Calculated properties

With r2SCAN+rVV10, we obtain for WMoOBr₇ (P1) a calculated smallest valence-to-conduction band separation at the same k-point of 0.85 eV. With DFT-HSE06, we obtain for Th₂ZrO₆ (Cm) a calculated smallest valence-to-conduction band separation at the same k-point of 5.44 eV and a volumetric mass density of 8.98 g cm⁻³. Calculations on Na₃AlP₂ (Ibam) with DFT-HSE06 yield a calculated smallest valence-to-conduction band separation at the same k-point of 2.34 eV. With DFT-HSE06, we obtain for TaI₃Br (Pm) a calculated smallest valence-to-conduction band separation at the same k-point of 1.67 eV and a calculated band gap including spin-orbit coupling of 1.21 eV. Calculations on LiCaBi (Pnma) with DFT-PBE yield a calculated smallest valence-to-conduction band separation at the same k-point of 0.57 eV. With DFT-r2SCAN, we obtain for SrMnTeO₆ (P312) a calculated smallest valence-to-conduction band separation at the same k-point of 2.88 eV. With DFT-HSE06, we obtain for K₂NaTlBi₂ (Ibam) a calculated smallest valence-to-conduction band separation at the same k-point of 0.16 eV. With DFT-HSE06, we obtain for Cs₃LaF₆ (R3̄) a calculated smallest valence-to-conduction band separation at the same k-point of 7.74 eV. Calculations on Sb₆O₁₃ (Cm) with DFT-r2SCAN yield a calculated smallest valence-to-conduction band separation at the same k-point of 2.53 eV. Calculations on Cs₂TlCuF₆ (Fm3̄m) with HSE06+D3 yield a calculated smallest valence-to-conduction band separation at the same k-point of 2.04 eV and a volumetric mass density of 5.84 g cm⁻³. With DFT-r2SCAN, we obtain for K₂LiScSb₂ (Ibam) a calculated smallest valence-to-conduction band separation at the same k-point of 1.14 eV. With HSEsol, we obtain for CsBiTe₂ (R3̄m) a calculated smallest valence-to-conduction band separation at the same k-point of 1.84 eV, a volumetric mass density of 6.31 g cm⁻³ and a signed distance to the hull of all other phases (positive above) of -19 meV per atom.